When the (110) surface of RbAuC2 (P4/mmm) (12.6 Å film) is calculated with mBEEF (remark: doubtful: it includes the strain energy of another functional's geometry), the γ$_{surf}$ is 0.2 J/m2.

When the (100) face of Hf$_{2}$Ni$_{2}$Sn (P4$_{2}$/mnm) (14.0 Å slab) is calculated with r²SCAN, the γ$_{surf}$ is 2.0 J/m2.